Calculated properties

Task: estimate the TASK result for an O vacancy with extra F near the Si(001)/SiO2 interface, model 3 (distance from interface 1 into the Si: 0.3 Å) (remark: one site in one model; the same calculation in HSE06 missed its lab check).
Answer: transition level above valence band of Si (+1/-1) 0.70 eV

Task: estimate the HSE06 result for a vacant Si site near the boundary between Al2O3 and a Si(001) substrate (3.0 Å into the Si from interface 2, the lower (001) face of Si against Al2O3, at a site bonded to 4 Si) (remark: one site in one model; one charge is only metastable; includes a wider rearrangement of the stack; not converged with the cell's size; an unsure charge correction; this method missed its lab check).
Answer: transition level above valence band of Si (-2/-4) 1.18 eV, transition level below conduction band of Si (-2/-4) -0.05 eV, transition level above valence band of amorphous Al2O3 (-2/-4) 4.59 eV and transition level below conduction band of amorphous Al2O3 (-2/-4) 0.84 eV

Q: What does HSE06 give for a vacant Si site near the boundary between Si2N2O and a Si(001) substrate (depth 0.9 Å in Si (interface 1), 2 N + 2 Si coordination) (remark: one site in one model; one charge is only metastable; a nearby site is lower; a lower state of another sort isn't counted; includes a wider rearrangement of the stack; the carrier is trapped on other atoms nearby; its rebonding leaves an atom further out short of a bond; this method missed its lab check)?
A: The transition level above valence band of Si (-1/-2) is 1.21 eV, the transition level below conduction band of Si (-1/-2) is -0.09 eV, the transition level above valence band of amorphous Si2N2O (-1/-2) is 2.71 eV and the transition level below conduction band of amorphous Si2N2O (-1/-2) is 2.29 eV.

Task: estimate the HISS result for H_i near the interfaces of the Hf0.5Zr0.5O2/SiO2/Si(001) stack (d = 0.7 Å into a-SiO2 from interface #1, Si(001) (upper face)/SiO2, CN = 2 (to Si) for q = +1, CN = 1 (to Si) for q = -1) (remark: one site in one model; not converged with the cell's size; its depth differs with its charge; the same calculation in HSE06 missed its lab check).
Answer: transition level above valence band of Si (+1/-1) 0.97 eV

Task: estimate the TASK result for a NH-decorated O vacancy near the interface of HfO2 on an Si(001) substrate (0.3 Å from the upper (001) face of Si, interface 1, into amorphous HfO2) (remark: one site in one model; one charge is only metastable; the passivant doesn't stay bonded at the defect; its rebonding leaves an atom further out short of a bond; the same calculation in HSE06 missed its lab check).
Answer: transition level above valence band of Si (0/-1) 2.37 eV

Task: estimate the r²SCAN result for H_i near the interfaces of the HfO2/SiO2/Si(110) stack (0.6 Å deep in the Si from interface 1, upper Si(110) surface facing SiO2, bonds to 1 Si at charge +1 vs. 1 Si at charge -1) (remark: one site in one model; a metastable level in HSE06; its depth differs with its charge; the same calculation in HSE06 missed its lab check).
Answer: transition level above valence band of Si (0/-1) 0.40 eV

Task: estimate the r²SCAN result for a near-interface B–H complex (B on the Si site) in Si4O5N2/Si(001) (distance from interface 1 into the Si: 7.7 Å) (remark: one site in one model; one charge is only metastable; the same calculation in HSE06 missed its lab check).
Answer: transition level above valence band of Si (0/-1) 1.02 eV

Task: estimate the r²SCAN result for an N vacancy with added 2 H near the interface of Si3N4 on Si(001) (0.3 Å into the amorphous Si3N4 from interface 1) (remark: one site in one model; one charge is only metastable; the passivant doesn't stay bonded at the defect; the same calculation in HSE06 missed its lab check).
Answer: transition level above valence band of Si (+2/+1) -1.32 eV